Simulation summary

formula; symmetry; case; functional; remark; result
beta-NaN3; -; uniaxial strain ε = +2% along [11-20]; PBEsol; without LO-TO splitting; highest phonon wavenumber at q = 0 (without LO–TO splitting) 2246 cm^-1
trigonal InAl2As3; P3m1, No. 156; keeping the GaAl2As3 lattice; LDA; -; computed E_g^dir 1.086 eV